First-principles data

formula, symmetry, theory, remark, harmonic mean of the directional hole effective masses [mₑ]
BaCaO6SrTe, Cm, PBEsol, doubtful, 2.535